According to r²SCAN, LuCoGa5 [P4/mmm, #123] has a theoretical density of 8.45 g/cm3, a decomposition energy (negative if stable) of -24 meV per atom, a cohesive energy (E_coh) of 3.75 eV/atom and a Fermi-level density of states of 0.25 per eV per atom.
At the r2SCAN+rVV10 level, CaRuSi [P4/nmm, #129] shows a theoretical density of 4.74 g/cm3, a decomposition energy (negative if stable) of -60 meV per atom, a cohesive energy (E_coh) of 5.28 eV/atom and a Fermi-level density of states of 0.34 per eV per atom.
According to r²SCAN, lithium metavanadate (LiVO3) [R3c, #161] has a theoretical density of 3.73 g/cm3, a decomposition energy (negative if stable) of 26 meV per atom and a cohesive energy (E_coh) of 5.46 eV/atom. When LiVO3 (C2/c) is measured, the density is 3.005 g/cm³ (single crystal, Archimedes).
According to r²SCAN, K3Be2(N3)N2 [Aea2, #41] has a theoretical density of 2.33 g/cm3, a decomposition energy (negative if stable) of 129 meV per atom and a cohesive energy (E_coh) of 3.80 eV/atom.
According to r2SCAN+rVV10, CaTaVO6 [Cm] has a theoretical density of 5.31 g/cm3, a decomposition energy (negative if stable) of 41 meV per atom and a cohesive energy (E_coh) of 6.67 eV/atom.
According to r²SCAN, PrRh2Si2 [I4/mmm, #139] has a theoretical density of 7.79 g/cm3, a decomposition energy (negative if stable) of -85 meV per atom and a Fermi-level density of states of 0.51 per eV per atom.
At the r²SCAN level, Zr2TiAlH [P4/mmm, #123] shows a theoretical density of 5.39 g/cm3, a decomposition energy (negative if stable) of 38 meV per atom, a cohesive energy (E_coh) of 4.79 eV/atom and a Fermi-level density of states of 0.76 per eV per atom.
According to r²SCAN, Sr2IrB [Cmce] has a theoretical density of 5.65 g/cm3, a cohesive energy (E_coh) of 4.62 eV/atom and a Fermi-level density of states of 0.66 per eV per atom.